Relaxed structures from a DFT study of Sn on Ga's site at the As core of the 30° Shockley partial in GaAs (F-43m)

They can include metastable forms and reference structures, such as a clean host or a free molecule. Learned potentials proposed many of the starting structures, and made any amorphous part.

The defect in the dipole's cell (As288Ga287Sn, charge -2, net moment 0.9 μB), relaxed in r2SCAN:
576
Lattice="21.4436 -19.6645 0.9696 20.3312 19.6645 -0.8532 0 0 16.0337" pbc="T T T"
As 12.498 9.415 -0.366
Ga 28.731 10.255 -0.282
As 17.193 6.131 -0.185
As 24.156 6.13 -0.152
Ga 19.514 6.942 -0.151
Ga 26.461 6.952 -0.205
As 19.494 9.398 -0.162
As 26.434 9.405 -0.206
Ga 14.831 10.22 -0.234
Ga 21.811 10.215 -0.155
As 14.859 12.68 -0.206
As 21.917 2.854 -0.072
Ga 17.254 3.676 -0.115
Ga 24.22 3.677 -0.099
As 21.821 12.67 -0.119
Ga 17.19 13.49 -0.13
Ga 24.135 13.494 -0.146
As 24.175 15.948 -0.068
As 17.253 15.944 -0.041
Ga 19.584 16.775 -0.013
Ga 15.117 0.416 0.056
Ga 26.862 -2.856 0.231
Ga 12.932 -2.927 0.283
As 31.645 -3.582 0.39
Ga 10.678 -6.123 0.483
Ga 31.625 -6.064 0.491
As 10.625 -3.665 0.487
As 8.387 -6.973 0.604
Ga 6.161 -2.894 0.724
Ga 33.999 -2.808 0.864
As 6.335 -0.433 0.856
Ga 4.047 0.417 0.949
As 41.203 -0.427 1.109
Ga 38.922 0.412 1.166
As 4.233 2.876 1.194
As 34.161 -0.365 1.281
Ga 6.583 3.69 1.261
As 6.639 6.149 1.358
Ga 34.487 3.747 1.505
As 34.528 6.188 1.535
Ga 8.98 6.94 1.542
Ga 11.329 10.259 1.613
As 11.379 2.931 1.657
As 32.188 2.997 1.673
As 13.686 6.134 1.72
Ga 29.909 7.006 1.671
As 29.891 9.445 1.695
Ga 13.751 3.676 1.808
Ga 27.68 3.685 1.847
As 27.623 6.141 1.789
Ga 16.016 6.947 1.806
As 16.003 9.405 1.784
As 22.964 9.392 1.846
Ga 18.328 10.216 1.84
Ga 25.273 10.211 1.81
As 25.268 12.659 1.847
As 30.042 -0.406 1.947
As 18.434 2.856 1.909
As 25.384 2.859 1.908
Ga 20.745 3.671 1.92
As 20.681 6.124 1.861
Ga 22.993 6.94 1.853
As 18.346 12.673 1.876
Ga 20.668 13.493 1.895
As 23.224 -0.42 2.043
Ga 18.572 0.405 2.045
Ga 25.522 0.406 2.004
As 20.721 15.948 1.98
Ga 23.043 16.783 1.961
As 16.274 -0.423 2.076
Sn 11.55 0.352 2.146
As 18.726 -16.79 2.208
Ga 21.04 -15.961 2.173
As 21.107 -13.506 2.249
As 21.047 -3.688 2.186
Ga 16.397 -2.877 2.206
Ga 23.358 -2.872 2.187
Ga 16.5 -12.672 2.311
Ga 23.429 -12.686 2.258
As 16.506 -10.223 2.333
As 23.452 -10.229 2.284
Ga 18.814 -9.409 2.288
Ga 25.778 -9.417 2.327
As 18.794 -6.957 2.27
As 25.771 -6.959 2.3
Ga 14.152 -6.156 2.344
Ga 21.105 -6.141 2.253
As 14.103 -3.705 2.293
As 28.053 -3.676 2.277
Ga 30.373 -2.819 2.317
Ga 11.87 -9.412 2.444
Ga 28.095 -6.133 2.37
Ga 32.167 0.656 2.373
As 30.45 -10.249 2.473
As 11.846 -6.965 2.459
As 32.795 -6.929 2.531
Ga 7.24 -6.188 2.638
Ga 9.526 -2.912 2.588
As 7.243 -3.752 2.713
Ga 35.137 -6.147 2.757
As 35.192 -3.69 2.846
Ga 37.547 -2.891 2.942
As 2.869 -0.416 2.947
Ga 7.426 0.406 2.909
Ga 0.574 0.414 3.014
As 37.782 -0.437 3.151
Ga 35.502 0.365 3.248
As 7.737 2.846 3.274
As 9.529 -0.618 3.389
As 35.614 2.853 3.458
Ga 10.104 3.607 3.634
As 10.151 6.089 3.587
Ga 33.377 7 3.552
As 12.495 9.408 3.645
Ga 31.082 3.852 3.687
As 31.05 6.266 3.678
Ga 12.484 6.931 3.7
Ga 28.735 10.222 3.727
As 28.841 2.865 3.838
As 17.192 6.126 3.825
Ga 26.464 6.949 3.801
As 19.491 9.394 3.846
As 26.431 9.397 3.802
Ga 14.826 10.222 3.777
As 14.85 12.685 3.805
As 14.936 2.841 3.853
As 21.918 2.853 3.932
Ga 17.254 3.672 3.896
Ga 24.219 3.672 3.907
As 24.159 6.125 3.854
Ga 19.512 6.94 3.859
Ga 21.808 10.212 3.854
As 21.816 12.666 3.89
Ga 17.182 13.491 3.883
Ga 24.128 13.489 3.867
As 24.165 15.943 3.948
As 19.763 -0.419 4.05
As 26.631 -0.42 4.05
Ga 22.058 0.401 4.033
Ga 28.914 0.384 3.972
As 17.239 15.947 3.978
Ga 19.569 16.778 3.998
Ga 15.163 0.398 4.098
As 22.183 -16.787 4.167
Ga 17.576 -15.967 4.23
Ga 24.515 -15.962 4.176
As 17.577 -3.693 4.207
As 24.535 -3.693 4.214
Ga 19.877 -2.87 4.177
Ga 26.85 -2.865 4.247
As 17.641 -13.509 4.297
As 24.586 -13.504 4.261
Ga 19.952 -12.688 4.261
Ga 26.92 -12.69 4.328
As 19.969 -10.231 4.288
As 26.951 -10.225 4.345
Ga 15.348 -9.414 4.346
Ga 22.286 -9.414 4.286
As 15.328 -6.968 4.333
As 22.271 -6.959 4.266
Ga 17.63 -6.145 4.273
Ga 24.591 -6.147 4.29
Ga 12.954 -2.945 4.329
As 12.902 -0.486 4.273
As 13.043 -10.228 4.422
As 29.299 -6.929 4.401
As 31.659 -3.581 4.395
Ga 29.285 -9.404 4.453
Ga 10.713 -6.221 4.52
Ga 31.629 -6.063 4.497
As 10.68 -3.794 4.547
As 8.396 -7.005 4.617
Ga 6.142 -2.883 4.75
Ga 34.037 -2.845 4.857
As 6.252 -0.418 4.907
Ga 32.25 0.652 4.856
Ga 3.983 0.421 4.994
As 41.167 -0.422 5.119
Ga 38.874 0.411 5.197
As 4.217 2.877 5.211
As 34.37 -0.43 5.275
Ga 6.572 3.681 5.278
As 6.636 6.143 5.373
Ga 34.508 3.752 5.479
As 34.534 6.191 5.534
As 32.225 2.976 5.635
Ga 8.979 6.936 5.557
Ga 11.326 10.257 5.622
As 11.377 2.761 5.687
As 13.674 6.101 5.728
Ga 29.903 7.004 5.713
As 29.893 9.436 5.721
Ga 13.707 3.631 5.818
Ga 27.67 3.685 5.826
As 27.617 6.138 5.799
Ga 16.003 6.93 5.813
As 15.996 9.391 5.79
Ga 18.322 10.206 5.848
Ga 25.272 10.202 5.819
As 30.239 -0.349 5.942
As 18.447 2.854 5.916
As 25.376 2.856 5.917
Ga 20.753 3.672 5.928
As 20.685 6.124 5.868
Ga 22.995 6.938 5.859
As 22.963 9.389 5.853
As 25.263 12.649 5.856
As 18.341 12.662 5.882
Ga 20.66 13.485 5.903
Ga 25.486 0.403 6.039
As 20.707 15.939 5.985
Ga 23.022 16.777 5.97
As 16.356 -0.432 6.083
As 23.199 -0.424 6.064
Ga 18.63 0.406 6.052
As 18.713 -16.789 6.22
Ga 21.031 -15.961 6.184
As 21.044 -3.69 6.195
Ga 16.428 -2.885 6.214
Ga 23.353 -2.874 6.197
Ga 11.597 0.347 6.231
As 21.102 -13.504 6.258
Ga 16.505 -12.67 6.314
Ga 23.425 -12.684 6.267
As 16.507 -10.223 6.341
As 23.452 -10.225 6.293
Ga 18.814 -9.409 6.296
Ga 25.779 -9.411 6.34
As 18.793 -6.957 6.279
As 25.777 -6.95 6.31
Ga 21.103 -6.142 6.262
As 14.147 -3.74 6.306
As 28.075 -3.657 6.283
Ga 30.4 -2.782 6.316
Ga 14.178 -6.186 6.357
Ga 28.105 -6.119 6.378
As 30.447 -10.252 6.484
Ga 11.891 -9.478 6.456
As 11.894 -7.054 6.468
As 32.79 -6.931 6.542
Ga 7.236 -6.205 6.64
Ga 9.547 -3.031 6.616
As 7.232 -3.768 6.723
Ga 35.129 -6.147 6.775
As 35.174 -3.688 6.88
Ga 37.523 -2.878 6.96
As 2.809 -0.422 6.963
Ga 0.54 0.42 7.018
Ga 7.327 0.408 6.971
As 37.698 -0.417 7.193
As 9.511 -0.639 7.25
Ga 35.406 0.447 7.33
As 7.746 2.834 7.286
As 35.593 2.905 7.48
Ga 10.142 3.577 7.621
As 10.153 6.068 7.59
Ga 33.38 6.969 7.569
Ga 31.083 3.726 7.675
As 31.071 6.176 7.679
Ga 12.482 6.925 7.702
As 12.493 9.402 7.651
Ga 28.728 10.23 7.736
As 14.951 2.842 7.849
As 28.811 2.885 7.837
As 17.196 6.128 7.831
Ga 26.46 6.941 7.812
As 26.431 9.391 7.811
Ga 14.825 10.212 7.783
As 14.853 12.674 7.81
Ga 28.997 0.442 7.908
As 21.921 2.852 7.944
Ga 17.261 3.674 7.898
Ga 24.222 3.674 7.918
As 24.155 6.125 7.865
Ga 19.514 6.941 7.866
As 19.49 9.394 7.855
Ga 21.806 10.21 7.863
As 21.81 12.663 7.899
Ga 17.183 13.485 7.887
Ga 24.121 13.483 7.874
As 26.697 -0.408 8.029
As 17.241 15.94 7.975
As 24.146 15.935 7.953
Ga 19.567 16.774 8.005
As 12.963 -0.473 8.128
As 19.766 -0.421 8.08
Ga 15.207 0.4 8.063
Ga 22.053 0.401 8.06
As 22.176 -16.784 8.177
Ga 17.573 -15.96 8.244
Ga 24.508 -15.955 8.19
As 17.585 -3.698 8.226
As 24.54 -3.685 8.221
Ga 19.882 -2.873 8.193
Ga 26.859 -2.856 8.248
As 17.636 -13.502 8.308
As 24.581 -13.499 8.272
Ga 19.948 -12.684 8.272
Ga 26.919 -12.697 8.342
As 19.968 -10.227 8.298
Ga 22.285 -9.41 8.295
As 22.272 -6.955 8.275
Ga 17.634 -6.15 8.288
Ga 24.593 -6.14 8.298
Ga 12.988 -2.93 8.307
As 13.047 -10.259 8.45
As 26.95 -10.231 8.357
Ga 15.349 -9.429 8.362
As 15.335 -6.982 8.355
As 29.294 -6.931 8.412
As 31.643 -3.582 8.408
Ga 29.282 -9.406 8.463
Ga 10.739 -6.31 8.492
Ga 31.623 -6.064 8.508
As 10.758 -3.906 8.504
As 8.396 -7.004 8.621
Ga 6.116 -2.893 8.754
Ga 33.999 -2.807 8.881
As 6.15 -0.428 8.929
Ga 3.906 0.432 9.001
As 41.172 -0.427 9.124
Ga 38.899 0.412 9.18
As 4.213 2.878 9.221
As 34.165 -0.363 9.298
Ga 6.587 3.658 9.297
As 6.637 6.126 9.386
Ga 34.487 3.746 9.528
As 34.527 6.187 9.565
Ga 8.982 6.923 9.56
Ga 11.325 10.253 9.628
As 11.429 2.79 9.687
As 32.187 2.996 9.692
As 13.688 6.122 9.732
Ga 29.909 6.997 9.689
As 29.896 9.432 9.714
As 9.575 -0.64 9.817
Ga 13.738 3.661 9.813
As 27.622 6.136 9.808
Ga 16.013 6.942 9.819
As 16.001 9.4 9.8
Ga 25.275 10.209 9.824
As 18.443 2.856 9.925
As 25.383 2.858 9.927
Ga 20.75 3.673 9.935
Ga 27.679 3.681 9.866
As 20.684 6.126 9.877
Ga 22.995 6.941 9.869
As 22.966 9.393 9.862
Ga 18.325 10.212 9.857
As 18.339 12.668 9.892
As 25.271 12.657 9.858
Ga 20.658 13.487 9.913
As 30.042 -0.405 9.965
Ga 25.523 0.405 10.026
As 20.702 15.941 9.997
Ga 23.016 16.776 9.979
As 16.328 -0.425 10.096
As 23.225 -0.42 10.07
Ga 11.774 0.37 10.075
Ga 18.607 0.408 10.069
As 18.716 -16.789 10.226
Ga 21.028 -15.957 10.193
As 21.049 -3.688 10.21
Ga 16.424 -2.878 10.224
Ga 23.358 -2.871 10.208
As 21.1 -13.502 10.267
Ga 16.5 -12.674 10.332
Ga 23.422 -12.682 10.278
As 23.447 -10.226 10.302
Ga 18.814 -9.409 10.309
Ga 25.774 -9.415 10.348
As 18.795 -6.957 10.296
As 25.768 -6.957 10.319
Ga 21.105 -6.141 10.275
As 14.142 -3.724 10.31
As 28.051 -3.674 10.294
Ga 30.371 -2.818 10.335
As 16.506 -10.227 10.359
Ga 14.171 -6.172 10.362
Ga 28.092 -6.13 10.388
Ga 32.17 0.656 10.392
As 30.448 -10.261 10.489
Ga 11.891 -9.47 10.475
As 11.889 -7.044 10.491
As 32.793 -6.933 10.547
Ga 9.58 -3.022 10.455
Ga 7.244 -6.185 10.645
As 7.257 -3.746 10.711
Ga 35.134 -6.15 10.773
As 35.188 -3.692 10.864
Ga 7.492 0.359 10.877
Ga 37.543 -2.892 10.962
As 2.777 -0.425 10.981
Ga 0.51 0.42 11.043
As 37.78 -0.439 11.175
Ga 35.502 0.363 11.271
As 7.802 2.801 11.288
As 35.612 2.851 11.481
Ga 10.175 3.579 11.62
As 10.162 6.07 11.594
Ga 33.377 7.003 11.589
Ga 31.083 3.852 11.707
As 31.05 6.267 11.7
Ga 12.488 6.932 11.707
As 12.496 9.408 11.659
Ga 28.738 10.231 11.738
As 17.197 6.13 11.839
Ga 26.465 6.953 11.818
As 26.435 9.402 11.817
Ga 14.827 10.222 11.792
As 14.849 12.685 11.822
As 14.944 2.853 11.857
As 28.841 2.866 11.857
Ga 17.257 3.676 11.908
Ga 24.219 3.673 11.925
As 24.16 6.127 11.872
Ga 19.515 6.942 11.874
As 19.494 9.396 11.862
Ga 21.81 10.214 11.87
As 21.817 12.667 11.904
Ga 17.182 13.49 11.901
Ga 24.13 13.491 11.877
As 24.169 15.943 11.949
Ga 28.915 0.385 11.992
As 21.918 2.854 11.952
As 17.237 15.945 11.997
Ga 19.567 16.776 12.021
As 12.863 -0.442 12.128
As 19.76 -0.417 12.088
As 26.632 -0.419 12.071
Ga 15.133 0.405 12.06
Ga 22.055 0.403 12.063
As 22.17 -16.785 12.186
Ga 24.505 -15.955 12.199
As 17.576 -3.689 12.24
As 24.534 -3.691 12.234
Ga 19.877 -2.869 12.203
Ga 17.572 -15.967 12.251
As 17.639 -13.509 12.319
As 24.58 -13.499 12.28
Ga 19.949 -12.687 12.282
Ga 26.919 -12.698 12.348
As 19.968 -10.23 12.309
Ga 22.284 -9.413 12.306
As 22.27 -6.958 12.286
Ga 17.63 -6.141 12.3
Ga 24.589 -6.144 12.309
Ga 12.955 -2.897 12.291
Ga 26.85 -2.863 12.266
As 26.95 -10.231 12.362
Ga 15.348 -9.411 12.373
As 15.328 -6.966 12.365
As 29.297 -6.93 12.415
As 31.658 -3.581 12.412
As 13.043 -10.225 12.476
Ga 29.282 -9.404 12.465
Ga 10.716 -6.201 12.479
Ga 31.628 -6.064 12.513
As 10.694 -3.771 12.482
As 8.402 -6.995 12.623
Ga 6.143 -2.871 12.75
Ga 34.036 -2.846 12.875
As 6.255 -0.413 12.881
Ga 32.252 0.652 12.876
Ga 3.985 0.416 12.957
As 41.157 -0.424 13.162
Ga 38.868 0.41 13.229
As 4.226 2.871 13.215
As 34.371 -0.432 13.297
Ga 6.596 3.644 13.281
As 6.644 6.119 13.38
Ga 34.508 3.752 13.503
As 34.536 6.192 13.563
Ga 8.98 6.938 13.553
Ga 11.327 10.258 13.635
As 9.432 -0.572 13.74
As 11.416 2.808 13.7
As 32.225 2.977 13.655
As 13.689 6.129 13.74
Ga 29.905 7.018 13.73
As 29.89 9.454 13.738
Ga 13.726 3.668 13.819
Ga 27.671 3.691 13.844
As 27.619 6.147 13.817
Ga 16.015 6.945 13.827
As 16.004 9.403 13.806
Ga 25.276 10.213 13.833
As 18.438 2.858 13.934
As 25.377 2.86 13.935
Ga 20.747 3.672 13.946
As 20.684 6.126 13.885
Ga 22.995 6.942 13.876
As 22.967 9.394 13.87
Ga 18.329 10.213 13.864
As 18.349 12.668 13.898
As 25.272 12.662 13.865
Ga 20.669 13.49 13.919
As 30.241 -0.349 13.96
As 20.725 15.944 14.001
Ga 23.045 16.78 13.98
As 16.28 -0.417 14.096
As 23.199 -0.422 14.088
Ga 11.591 0.367 14.061
Ga 18.578 0.407 14.072
Ga 25.486 0.406 14.06
As 18.712 -16.791 14.239
Ga 21.028 -15.961 14.204
As 21.043 -3.688 14.219
Ga 16.399 -2.871 14.234
Ga 23.352 -2.873 14.218
As 21.102 -13.504 14.277
Ga 16.505 -12.667 14.337
Ga 23.424 -12.683 14.287
As 23.452 -10.225 14.311
Ga 18.814 -9.407 14.318
As 18.792 -6.955 14.303
As 25.778 -6.949 14.325
Ga 21.102 -6.14 14.284
As 14.108 -3.706 14.306
As 28.076 -3.657 14.299
Ga 30.401 -2.782 14.334
As 16.506 -10.22 14.365
Ga 25.779 -9.409 14.353
Ga 14.154 -6.154 14.369
Ga 28.106 -6.119 14.394
As 30.448 -10.251 14.492
Ga 11.87 -9.406 14.488
As 11.848 -6.96 14.501
Ga 9.531 -2.857 14.476
As 32.791 -6.93 14.558
Ga 7.244 -6.177 14.645
As 7.26 -3.743 14.712
Ga 35.13 -6.146 14.793
As 35.176 -3.688 14.898
Ga 7.553 0.38 14.908
Ga 37.526 -2.879 14.981
As 2.866 -0.42 14.973
Ga 0.583 0.416 15.04
As 37.699 -0.419 15.223
As 7.765 2.831 15.307
Ga 35.407 0.443 15.353
As 35.597 2.9 15.498
Ga 10.114 3.635 15.58
As 10.156 6.109 15.596
Ga 33.373 6.994 15.585
Ga 31.084 3.733 15.691
As 31.07 6.184 15.695
Ga 12.492 6.941 15.714
Ga 29 0.444 15.924
As 14.933 2.858 15.865
As 28.812 2.889 15.854
As 26.701 -0.407 16.045
As 12.835 -0.479 16.052
As 19.739 -0.418 16.091
Ga 22.035 0.402 16.074
As 22.188 -16.786 16.189
Ga 24.52 -15.961 16.197
As 17.564 -3.69 16.242
As 24.543 -3.685 16.237
Ga 19.867 -2.87 16.209
Ga 17.576 -15.961 16.263
As 17.64 -13.504 16.326
As 24.588 -13.504 16.285
Ga 19.952 -12.685 16.29
Ga 26.924 -12.697 16.342
As 19.972 -10.229 16.315
Ga 22.288 -9.411 16.312
As 22.275 -6.956 16.291
Ga 17.622 -6.143 16.304
Ga 24.596 -6.141 16.314
As 26.952 -10.231 16.366
Ga 15.341 -9.411 16.377
As 15.317 -6.962 16.367
As 29.296 -6.932 16.426
As 13.034 -10.224 16.465
Ga 29.284 -9.406 16.474
